Simulation summary

PET-MAD-S 1.6 (machine-learned potential) predicts that orthorhombic intermetallic Ba$_{6}$SrCa$_{2}$Zn$_{3}$ [Cmm2, orthorhombic] (ε$_{biax}$ = +3% in the (001) plane) has a cell volume per atom of 44.8 Å³ per atom.
GGA-PBEsol predicts that LaCuSnS3 [P21/m] has a lowest Γ-point phonon frequency excluding acoustic modes (imaginary reported as negative) of 44.09 cm^-1, a mean electronic dielectric constant ε$_{∞}$ of 9.450 and a static refractive index n(0) averaged over directions of 3.074.
r²SCAN gives tetragonal cerium iridium silicide (CeIrSi$_{3}$) [I4mm, tetragonal] (remark: doubtful; without LO-TO splitting) a top zone-centre optical mode of 400 cm^-1.
HSE gives SrCaAu2Zn [Imm2] (-1% uniaxial strain along [001]) a cell volume per atom of 25.1 Å³ per atom.
MS-PBEl gives monoclinic intermetallic Ni$_{4}$NbWAl$_{6}$ [C2/m, monoclinic] a density of states N(E) averaged over approximately E$_{F}$ ± 0.4 eV of 0.547 states/eV per atom.
GGA-PBEsol gives cubic intermetallic ZrMoW$_{4}$ [F$\bar{4}$3m, cubic] a compression modulus of 250 GPa.
optPBE-vdW gives monoclinic Hf$_{2}$Zr$_{2}$Se$_{3}$S$_{2}$Te$_{3}$ [Pm, monoclinic] a density of states N(E) averaged over approximately E$_{F}$ ± 0.4 eV of 0.201 states/eV per atom.
r²SCAN+rVV10 predicts that tetragonal Pb$_{2}$GeSn [P$\bar{4}$m2, tetragonal] has an E$_{f}$ of 0.24 eV atom⁻¹.
When unstrained SrCu2O2 (I41/amd) is measured, the band gap is 3.3 eV (298 K). HSE predicts that tetragonal strontium copper oxide (SrCu$_{2}$O$_{2}$) [I4$_{1}$/amd, tetragonal] (+2% strain along [001], no Poisson relaxation) has a computed smallest direct gap of 3.231 eV.
HSE gives tetragonal intermetallic Mg$_{2}$Y$_{3}$Sc [P4/mmm, tetragonal] a cell volume per atom of 28.5 Å³ per atom.
optPBE-vdW gives tetragonal tantalum molybdenum nitride (TaMoN) [P4/nmm, tetragonal] a density of states N(E) averaged over approximately E$_{F}$ ± 0.2 eV of 0.278 states/eV per atom.
mBJ predicts that tetragonal GaAl$_{2}$BN$_{4}$ [I$\bar{4}$2m, tetragonal] has a directionally averaged hole effective mass (harmonic mean) of 0.684 mₑ.
PET-OMAD-S (machine-learned potential) gives rhombohedral intermetallic AgAuSn [R$\bar{3}$m, rhombohedral] a compression modulus of 73 GPa.
Experiment gives GaS (hexagonal, P63/mmc) a smallest direct gap of 3.05 eV. HSE06+D3(BJ) predicts that GaS [R3m] has a computed smallest direct gap of 2.782 eV.
mBEEF gives ZrGeO4 [Cmmm] a computed energy gap of 2.03 eV.
r²SCAN predicts that cubic iron niobium fluoride (FeNbF$_{6}$) [Fm$\bar{3}$m, cubic] (remark: doubtful: the run may have ended in a false, metastable or unconverged electronic or spin state; without LO-TO splitting) has a top zone-centre optical mode of 872 cm^-1.